PBEsol+DMFT gives MnNi₃Te₄ [P-43m] (remark: not the ground state; doubtful: the result may owe much to the strain of another method's geometry) a largest lasting moment of a d shell in the paramagnet of 2.703 μB and a largest instantaneous moment of a d shell of 3.159 μB.
PBEsol+DMFT predicts that a (001)-oriented CaRu₄Ge₆ surface [I-42m] (d_slab = 9.1 Å) has a largest lasting moment of a d shell in the paramagnet of 0.113 μB, a largest instantaneous moment of a d shell of 1.451 μB and a mass enhancement of the quasiparticles of 1.110.
PBEsol+DMFT predicts that ScMnFe4 [F-43m] has a largest lasting moment of a d shell in the paramagnet of 3.713 μB and a largest instantaneous moment of a d shell of 3.837 μB.
PBEsol+DMFT predicts that Ni5Al [Pmmn] has a largest lasting moment of a d shell in the paramagnet of 0.200 μB, a largest instantaneous moment of a d shell of 1.017 μB and a mass enhancement of the quasiparticles of 1.822.
PBEsol+DMFT predicts that SrMnF₅ [C2/c] (remark: not the ground state) has a largest lasting moment of a d shell in the paramagnet of 3.921 μB and a largest instantaneous moment of a d shell of 3.968 μB.
PBEsol+DMFT gives a (11-20)-oriented Co₂PtTe₆ surface [P-31m] (d_slab = 13.4 Å) a largest lasting moment of a d shell in the paramagnet of 0.213 μB, a largest instantaneous moment of a d shell of 1.399 μB and a mass enhancement of the quasiparticles of 1.173.
PBEsol+DMFT predicts that Cu substituting for Co in Co2NiAl5 [R-3m] (12.5% Cu) has a largest lasting moment of a d shell in the paramagnet of 0.803 μB and a largest instantaneous moment of a d shell of 1.578 μB.
PBEsol+DMFT gives Zn substituting for As in Mn4AlC2As [P-6m2] (1 in 4) a largest lasting moment of a d shell in the paramagnet of 1.673 μB and a largest instantaneous moment of a d shell of 2.472 μB.
PBEsol+DMFT gives Co₄Pd₂Ni [R3m] a largest lasting moment of a d shell in the paramagnet of 1.506 μB and a largest instantaneous moment of a d shell of 1.846 μB.
PBEsol+DMFT gives L10 NiPt [P4/mmm] a largest lasting moment of a d shell in the paramagnet of 0.309 μB and a largest instantaneous moment of a d shell of 1.061 μB.
PBEsol+DMFT predicts that v_Cu⁰ in CuTiZrS₄ [Imma] (28 atoms/cell) has a largest lasting moment of a d shell in the paramagnet of 0.277 μB and a largest instantaneous moment of a d shell of 1.499 μB.
PBEsol+DMFT gives NbB₂ [P-3m1] a largest lasting moment of a d shell in the paramagnet of 0.071 μB and a largest instantaneous moment of a d shell of 1.678 μB.